DFT results

Q: What does r²SCAN+rVV10 give for Ni on W's site beside a vacancy of S in free-standing monolayer 2H-WS2?
A: The most stable charge with Fermi level in mid gap is 0.00 e.

Task: estimate the dielectric-dependent range-separated hybrid r²SCAN result for the Ga_Sn–V_S complex in free-standing monolayer 1T-SnS2.
Answer: most stable charge with Fermi level in mid gap 1 e, highest stable charge 1 e and lowest stable charge -1 e